DFT results

At the LDA level, Mn2Ge in I4/mmm shows a magnetisation with spins free to turn of 0.67 T and a lead of the lowest order, collinear or not, over parallel spins of 57 meV per magnetic atom.
At the LDA level, Mn2IrGe in P4/mmm shows a magnetisation with spins free to turn of 0.51 T and a lead of the lowest order, collinear or not, over parallel spins of 58 meV per magnetic atom.